Simulation summary

compound, space group, case, functional, ΔQ (+3/+2) [amu^½ Å], maximum displacement of any atom between the q = +3 and q = +2 geometries [angstrom]
monoclinic HfO2, P21/c, "Tc on Hf's site, net spin 0 μB at charge +3 and 1 μB at charge +2", DFT-r2SCAN, 1.88, 0.12